DFT results

zircon (ZrSiO₄), F_O-La_Zr pair, charge +1, spin 1/2, about C1 symmetry, nucleus: O with 1 Si at 1.65 Å and 1 Zr at 2.11 Å, with the most spin
functional: DD-PBE0 on HSE06 geometries
remark: the defect's images may have set the spin's place
¹⁷O isotropic hyperfine coupling constant: -58.5 MHz
¹⁷O anisotropic hfi parameter (A∥ − a)/2: -90.7 MHz
CQ(¹⁷O): -9.25 MHz
∫(ρ↑ − ρ↓) dV over the atom's Voronoi cell: 0.556 electrons

m-zirconia, Cd_Zr defect, charge -1, spin 1/2, about C1 symmetry, nucleus: O with 2 Zr at 1.99 to 2.06 Å and 1 Cd at 2.16 Å, 2.77 Å from the atom with the most spin
functional: HSE
remark: this charge is never the stable one
¹⁷O isotropic hyperfine coupling constant: -10.8 MHz
¹⁷O anisotropic hfi parameter (A∥ − a)/2: -6.27 MHz
CQ(¹⁷O): -1.46 MHz
nuclear quadrupole coupling asymmetry η: 0.50
∫(ρ↑ − ρ↓) dV over the atom's Voronoi cell: 0.035 electrons
atomic s spin population ρs (PAW sphere): 0.002 electrons

quartz (silica) (P3₂21, No. 154), C_Si-Kᵢ pair, charge 0, spin 1/2, about C1 symmetry, nucleus: O with 1 C at 1.31 Å and 1 Si at 1.62 Å, 1.31 Å from the atom with the most spin
functional: HSE
¹⁷O isotropic hyperfine coupling constant: -73.9 MHz
¹⁷O anisotropic hfi parameter (A∥ − a)/2: -15.5 MHz
CQ(¹⁷O): -10.0 MHz
nuclear quadrupole coupling asymmetry η: 0.16
∫(ρ↑ − ρ↓) dV over the atom's Voronoi cell: 0.090 electrons
atomic s spin population ρs (PAW sphere): 0.008 electrons

α-alumina (R-3c, No. 167), Irᵢ defect, charge -2, spin 1/2, about C1 symmetry, nucleus: O with 4 Al at 1.81 to 2.14 Å, 4.48 Å from the atom with the most spin
functional: PBEsol on HSE06 geometries
remark: a lower, rearranged state exists
¹⁷O isotropic hyperfine coupling constant: -13.2 MHz
¹⁷O anisotropic hfi parameter (A∥ − a)/2: -2.96 MHz
CQ(¹⁷O): 3.16 MHz
∫(ρ↑ − ρ↓) dV over the atom's Voronoi cell: 0.018 electrons

HfO2 (Pca21), La on Hf's site next to Ta on Hf's site, charge +1, spin 1/2, about C1 symmetry, nucleus: O with 3 Hf at 2.03 to 2.15 Å, 4.54 Å from the atom with the most spin
functional: PBEsol on HSE06 geometries
remark: a lower, rearranged state exists; the electron may be partly the host's own
¹⁷O isotropic hyperfine coupling constant: -2.24 MHz
¹⁷O anisotropic hfi parameter (A∥ − a)/2: -6.29 MHz
CQ(¹⁷O): 1.11 MHz
∫(ρ↑ − ρ↓) dV over the atom's Voronoi cell: 0.040 electrons

IGZO (InGaZnO₄) (P2/m, No. 10), Li_Zn-Zn_Ga pair, Ga and Zn ordered in rows, charge -1, spin 1/2, about C1 symmetry, nucleus: O with 1 Li at 1.95 Å and 2 Zn at 1.97 to 2.01 Å, with the most spin
functional: PBEsol on HSE06 geometries
¹⁷O isotropic hyperfine coupling constant: -26.9 MHz
¹⁷O anisotropic hfi parameter (A∥ − a)/2: -95.2 MHz
CQ(¹⁷O): -10.2 MHz
∫(ρ↑ − ρ↓) dV over the atom's Voronoi cell: 0.647 electrons

periclase (magnesium oxide), F_O-Sc_Mg pair, charge +1, spin 1/2, about C2v symmetry, nucleus: O with 5 Mg at 2.04 to 2.13 Å and 1 Sc at 2.20 Å, 2.2 Å from the atom with the most spin, mean of 2 alike
functional: PBEsol on HSE06 geometries
¹⁷O isotropic hyperfine coupling constant: -13.3 MHz
¹⁷O anisotropic hfi parameter (A∥ − a)/2: -3.33 MHz
CQ(¹⁷O): -0.19 MHz
∫(ρ↑ − ρ↓) dV over the atom's Voronoi cell: 0.031 electrons

α-quartz germanium dioxide (P3₁21, No. 152), Al_Ge-Si_Ge pair, charge +1, spin 1, about C1 symmetry, nucleus: O with 1 Al at 1.84 Å and 1 Ge at 1.86 Å, with the most spin
functional: r2SCAN on HSE06 geometries
remark: in a test radical the isotropic part was over 25% off the all-electron value
¹⁷O isotropic hyperfine coupling constant: -43.3 MHz
¹⁷O anisotropic hfi parameter (A∥ − a)/2: -55.6 MHz